Calculated properties

G0W0 with spin-orbit coupling run on Na3Mg2SbS6 (C2/m, no. 12) finished: calculated band gap = 2.58 eV
r²SCAN, from the elastic constants run on orthorhombic InVO4 finished: longitudinal elastic wave velocity of the polycrystalline aggregate = 5.61 km s⁻¹, polycrystalline shear wave velocity vs = 3.10 km s⁻¹, Debye characteristic temperature from elastic data = 429 K
G₀W₀@r²SCAN (with r²SCAN's spin-orbit coupling added) run on ordered ZnTe0.8Se0.2 (P3m1, no. 156) finished: minimum vertical band gap from one-shot GW with spin-orbit coupling = 1.50 eV, calculated offset of the smallest direct gap above the band gap in G0W0 with SOC = 0.00 eV
r²SCAN+U run on MnPa4O10 (I4/m, no. 87) (remark: the magnetic order is undecided) finished: maximum on-site magnetic moment = 4.45 μB, magnetization = 0.18 T, abs((N_↑ − N_↓)/(N_↑ + N_↓)) at EF = 99 %, energy of the lowest non-ferromagnetic order relative to the ferromagnetic state = -7 meV per magnetic atom